| Crystal | Symmetry | System | Theory | Result |
|---|---|---|---|---|
| CsHSe | Ama2 | - | DFT-PBEsol | lowest optical phonon at the zone centre (negative if imaginary) 32.93 cm⁻¹; mean electronic relative permittivity 3.331; long-wavelength refractive index (mean over directions) 1.825 |
| orthorhombic Ru2Ge | Immm | - | hybrid DFT (HSE06) | calculated band gap 0.00 eV |
| monoclinic In3AlNAs3 | Cm | - | hybrid DFT (HSE06) | volume 23.2 Å³ per atom |
| monoclinic CdZn3Te4 | Pm | on the lattice of MgZn3Te4 | DFT (r2SCAN) | lowest optical phonon at the zone centre (negative if imaginary) 32.20 cm⁻¹; mean electronic relative permittivity 7.597; long-wavelength refractive index (mean over directions) 2.756 |
| SrSiO3 | Pm-3m | -1.6% uniaxial strain along [110] | DFT (LDA) | energy relative to the unstrained cell 3.422 meV/atom; uniaxial stress, positive in tension -7.287 GPa |
| trigonal Ca4B2O6BrCl | P3m1 | - | r2SCAN+D3(BJ)-ATM | mean electron mass 0.54 electron masses |
| orthorhombic Cs2Li4AsSb | Pmm2 | - | DFT-PBEsol | volume 28.6 Å³ per atom |
| tetragonal ZrTiZn | P4/nmm | on the lattice of ZrTiCu | DFT (r2SCAN) | calculated band gap 0.00 eV |